Computed values

* GaAs(110) fully terminated with OH on the top Ga atoms and H on the top As atoms, one per atom, recoil ejection of Ga(OH) from the surface, Ga(OH) with 3 Ga-As bonds to the surface given 6.641 eV of translational energy straight out along the normal, its Ga starting 1.94 Å under the highest atom, single run in a 1.35 nm² cell at 0 K: r²SCAN molecular dynamics (remark: may be off, as the trajectory didn't conserve energy well) kinetic energy of the Ga(OH) along the normal (at 13.3 fs) 6.07 eV, kinetic energy of the Ga(OH) along the normal (at 28.3 fs) 4.90 eV, kinetic energy of the Ga(OH) along the normal (at 44.8 fs) 3.66 eV, kinetic energy of the Ga(OH) along the normal (at 62.8 fs) 2.58 eV, kinetic energy of the Ga(OH) along the normal (at 86.8 fs) 1.56 eV, kinetic energy of the Ga(OH) along the normal (at 118.3 fs) 0.73 eV